r2SCAN gives the (001) surface of CrF2 (P21/c) (9.4 Å film) an E_vac − EF of 4.31 eV.

PBE predicts that the (0001) surface of MnCo2 (P-3m1, no. 164) (5.9 Å slab) (remark: doubtful) has an E_vac − EF of 4.79 eV.

LDA predicts that a (0001) film of Mg3Au (about 8 Å thick) has an E_vac − EF of 3.46 eV.

LDA+SOC predicts that a film, in (10-10) orientation, of BaTaS3 (~12 Å thick, outermost S replaced by Te) has an E_vac − EF of 3.83 eV.

r²SCAN+SOC predicts that the (11-20) surface of AgCuAl2 (P-6m2, no. 187) (8.5 Å slab) has an E_vac − EF of 4.20 eV.

LDA gives a 2D form of HfTe2 (hafnium(IV) telluride) (P-3m1, no. 164) (1L) an E_vac − EF of 4.98 eV.

r²SCAN+rVV10 gives the (110) surface of B2 ScAg (Pm-3m) (9.6 Å film) an E_vac − EF of 3.80 eV.

PBEsol gives the (010) surface of Fe3Co (Cmmm, no. 65) (7.9 Å slab) an E_vac − EF of 4.97 eV.